## glassy Ni5MoB4
r²SCAN results
remark: a learned potential made the glass
specific mass: 7.85 g/cm³

## glassy As-Ge-S-Se (27 at.% Ge, 27 at.% S and 15 at.% Se, balance As)
r²SCAN results
remark: a learned potential made the glass
ε_s: 13.444